DFT results

oxygen vacancy near the interface between Al₂O₃ and As-terminated In₀.₅Ga₀.₅As(001), 5.2 Å into the amorphous Al2O3 from interface 1, the upper As-terminated (001) face of In0.5Ga0.5As against Al2O3, at a site bonded to 3 Al by TASK (remark: one site in one model; the glass itself may hold the carrier; the same calculation in HSE06 missed its lab check) -> thermodynamic charge transition level ε(+1/0) referenced to the In₀.₅Ga₀.₅As valence band maximum 0.08 eV